Simulation summary

EAM (force field) run on MoPt2Pd2 (space group C2/m) finished: Voigt–Reuss–Hill shear modulus = 46.19 GPa, modulus of elasticity (Hill average) = 129.3 GPa, max. Γ phonon freq. (computed cell) = 201.6 cm-1, isotropic Poisson ratio (VRH) = 0.400, polycrystalline longitudinal sound velocity = 4.251 km/s, aggregate shear-wave velocity VS = 1.737 km/s
MACE-MPA-0 (machine-learned potential) run on LiTaO₂ (space group P6₃/mmc) finished: Voigt–Reuss–Hill shear modulus = 97.42 GPa, modulus of elasticity (Hill average) = 245.9 GPa, C11 = 338.3 GPa, C12 = 130.0 GPa, C13 = 65.05 GPa, C33 = 356.1 GPa
PET-MAD-S 1.6 (machine-learned potential) run on MgNb2C (space group R-3m) finished: Voigt–Reuss–Hill shear modulus = 79.72 GPa, modulus of elasticity (Hill average) = 203.0 GPa, C11 = 343.2 GPa, C12 = 108.5 GPa, C13 = 61.07 GPa, C33 = 232.9 GPa
MACE-MPA-0 (machine-learned potential) run on BaCaAg (space group Cmcm) finished: Voigt–Reuss–Hill shear modulus = 9.86 GPa, modulus of elasticity (Hill average) = 25.24 GPa, max. Γ phonon freq. (computed cell) = 155.4 cm-1, isotropic Poisson ratio (VRH) = 0.280, polycrystalline longitudinal sound velocity = 2.774 km/s, aggregate shear-wave velocity VS = 1.535 km/s
MACE-MPA-0 (machine-learned potential) run on CaYSe₂ (space group P4/mmm) finished: Voigt–Reuss–Hill shear modulus = 38.85 GPa, modulus of elasticity (Hill average) = 96.38 GPa, C11 = 109.1 GPa, C12 = 57.00 GPa, C13 = 20.40 GPa, C33 = 143.2 GPa
SevenNet-0 (machine-learned potential) run on LaWFe (space group Imma) finished: Voigt–Reuss–Hill shear modulus = 15.33 GPa, modulus of elasticity (Hill average) = 43.82 GPa, max. Γ phonon freq. (computed cell) = 174.9 cm-1, isotropic Poisson ratio (VRH) = 0.429, polycrystalline longitudinal sound velocity = 3.393 km/s, aggregate shear-wave velocity VS = 1.194 km/s
PET-MAD-S 1.6 (machine-learned potential) run on CaCuAuSn₂ (space group P2/c), 2/2 superlattice finished: Voigt–Reuss–Hill shear modulus = 21.20 GPa, modulus of elasticity (Hill average) = 57.53 GPa, isotropic Poisson ratio (VRH) = 0.357, polycrystalline longitudinal sound velocity = 3.489 km/s, aggregate shear-wave velocity VS = 1.646 km/s, ΘD (elastic) = 194.4 K
MEAM (force field) run on Ni₂MnFe (space group Pmmm), 3/3 superlattice finished: Voigt–Reuss–Hill shear modulus = 65.40 GPa, modulus of elasticity (Hill average) = 173.8 GPa, isotropic Poisson ratio (VRH) = 0.329, polycrystalline longitudinal sound velocity = 5.602 km/s, aggregate shear-wave velocity VS = 2.830 km/s, ΘD (elastic) = 417.3 K
WC run on Hg3ZnSeSTe2 (space group P3m1), 1 + 1 superlattice finished: Voigt–Reuss–Hill shear modulus = 14.83 GPa, modulus of elasticity (Hill average) = 40.43 GPa, C11 = 68.51 GPa, C12 = 40.69 GPa, C13 = 34.41 GPa, C33 = 89.15 GPa
SevenNet-0 (machine-learned potential) run on TiPt₄ (space group R3̄m) finished: Voigt–Reuss–Hill shear modulus = 24.02 GPa, modulus of elasticity (Hill average) = 68.51 GPa, C11 = 201.3 GPa, C12 = 148.9 GPa, C13 = 114.2 GPa, C33 = 234.6 GPa
MACE-MPA-0 (machine-learned potential) run on VIrNiSi₃ (space group R3m) finished: Voigt–Reuss–Hill shear modulus = 46.46 GPa, modulus of elasticity (Hill average) = 126.7 GPa, C11 = 198.8 GPa, C12 = 113.6 GPa, C13 = 130.6 GPa, C33 = 258.8 GPa
PET-OMat-S (machine-learned potential) run on SrNi₃ (space group R3̄m) finished: Voigt–Reuss–Hill shear modulus = 35.50 GPa, modulus of elasticity (Hill average) = 91.73 GPa, C11 = 188.2 GPa, C12 = 62.72 GPa, C13 = 21.73 GPa, C33 = 109.6 GPa
WC run on ordered Si₀.₅Sn₀.₅ (space group F4̄3m) finished: Voigt–Reuss–Hill shear modulus = 38.26 GPa, modulus of elasticity (Hill average) = 95.21 GPa, C11 = 98.65 GPa, C12 = 43.76 GPa, C44 = 47.79 GPa, isotropic Poisson ratio (VRH) = 0.244
GGA-PBEsol run on CuPtAl₃ (space group P2/c), 2/2 superlattice finished: Voigt–Reuss–Hill shear modulus = 76.06 GPa, modulus of elasticity (Hill average) = 192.6 GPa, isotropic Poisson ratio (VRH) = 0.266, polycrystalline longitudinal sound velocity = 5.691 km/s, aggregate shear-wave velocity VS = 3.213 km/s, ΘD (elastic) = 428.6 K
PET-MAD-S 1.6 (machine-learned potential) run on BaPdAgBiSb (space group P4/nmm), 1/1 superlattice finished: Voigt–Reuss–Hill shear modulus = 24.15 GPa, modulus of elasticity (Hill average) = 63.88 GPa, C11 = 91.70 GPa, C12 = 36.00 GPa, C13 = 50.01 GPa, C33 = 84.21 GPa
MACE-MPA-0 (machine-learned potential) run on Mg2Zn2Cd2S4TeSe (space group Cm), 1 + 1 superlattice finished: Voigt–Reuss–Hill shear modulus = 17.26 GPa, modulus of elasticity (Hill average) = 46.28 GPa, max. Γ phonon freq. (computed cell) = 301.4 cm-1, isotropic Poisson ratio (VRH) = 0.341, polycrystalline longitudinal sound velocity = 4.206 km/s, aggregate shear-wave velocity VS = 2.069 km/s
SevenNet-l3i5 (machine-learned potential) run on HgGeBiSb (space group I2₁2₁2₁), 1/1 superlattice finished: Voigt–Reuss–Hill shear modulus = 6.97 GPa, modulus of elasticity (Hill average) = 19.72 GPa, max. Γ phonon freq. (computed cell) = 164.6 cm-1, isotropic Poisson ratio (VRH) = 0.414, polycrystalline longitudinal sound velocity = 2.570 km/s, aggregate shear-wave velocity VS = 0.982 km/s
MACE-MPA-0 (machine-learned potential) run on Rh6FeIr (space group P-3m1), 2 + 2 superlattice finished: Voigt–Reuss–Hill shear modulus = 122.1 GPa, modulus of elasticity (Hill average) = 316.6 GPa, isotropic Poisson ratio (VRH) = 0.296, polycrystalline longitudinal sound velocity = 5.731 km/s, aggregate shear-wave velocity VS = 3.084 km/s, ΘD (elastic) = 425.4 K
SevenNet-l3i5 (machine-learned potential) run on ordered Sc₂In₀.₅Ga₀.₅S (space group P3̄m1), 2/2 superlattice finished: Voigt–Reuss–Hill shear modulus = 35.65 GPa, modulus of elasticity (Hill average) = 94.53 GPa, isotropic Poisson ratio (VRH) = 0.326, polycrystalline longitudinal sound velocity = 5.590 km/s, aggregate shear-wave velocity VS = 2.841 km/s, ΘD (elastic) = 348.4 K
rigid-ion Morse (force field) run on ZrSnSi₂O₈ (space group I4̄), 1/1 superlattice finished: Voigt–Reuss–Hill shear modulus = 112.9 GPa, modulus of elasticity (Hill average) = 291.6 GPa, max. Γ phonon freq. (computed cell) = 914.6 cm-1, isotropic Poisson ratio (VRH) = 0.291, polycrystalline longitudinal sound velocity = 8.367 km/s, aggregate shear-wave velocity VS = 4.543 km/s
PET-OMat-S (machine-learned potential) run on CaCe₃Se₂S₂ (space group Cmmm), 1/1 superlattice finished: Voigt–Reuss–Hill shear modulus = 36.86 GPa, modulus of elasticity (Hill average) = 92.01 GPa, max. Γ phonon freq. (computed cell) = 237.3 cm-1, isotropic Poisson ratio (VRH) = 0.248, polycrystalline longitudinal sound velocity = 4.400 km/s, aggregate shear-wave velocity VS = 2.547 km/s
PET-OMat-S (machine-learned potential) run on ordered Sr₀.₅Ca₀.₅NiSnGe₂ (space group Amm2), 1/1 superlattice finished: Voigt–Reuss–Hill shear modulus = 26.37 GPa, modulus of elasticity (Hill average) = 70.15 GPa, isotropic Poisson ratio (VRH) = 0.330, polycrystalline longitudinal sound velocity = 4.123 km/s, aggregate shear-wave velocity VS = 2.076 km/s, ΘD (elastic) = 251.3 K
EAM (force field) run on TiCoNiAl₂ (space group Pm), 1/1 superlattice (remark: doubtful: it relaxed to a cell whose proportions differ from the given one's by over 8%) finished: Voigt–Reuss–Hill shear modulus = 40.04 GPa, modulus of elasticity (Hill average) = 105.4 GPa, isotropic Poisson ratio (VRH) = 0.317, polycrystalline longitudinal sound velocity = 5.481 km/s, aggregate shear-wave velocity VS = 2.840 km/s, ΘD (elastic) = 386.5 K
PET-MAD-S 1.6 (machine-learned potential) run on AlAg (space group P-3m1), 2 + 2 superlattice finished: Voigt–Reuss–Hill shear modulus = 29.06 GPa, modulus of elasticity (Hill average) = 78.95 GPa, isotropic Poisson ratio (VRH) = 0.358, polycrystalline longitudinal sound velocity = 4.417 km/s, aggregate shear-wave velocity VS = 2.076 km/s, ΘD (elastic) = 272.7 K